Computed values

ordered Na1.5Li0.5SrO2 (Cm); PBEsol; bulk elastic modulus 63 GPa
In2Tl3P3S3 (Pmm2); rSCAN (remark: doubtful: it includes the strain energy of another functional's geometry); alloy formation enthalpy from the Pmm2 parent compounds In5P3S3 and Tl5P3S3 9.928 meV/atom
ordered NaHgTe0.25Se0.75 (Cm); PBEsol; volume 28.2 Å³/atom
ICl3 (iodine trichloride) (P-1), at 4 gigapascals; HSE06+D3; calculated minimum direct band gap 2.635 eV